1. Ag2ZnGeS3Te in Cm: SevenNet-0 (machine-learned potential) (remark: without LO-TO splitting) highest zone-center phonon 311 cm-1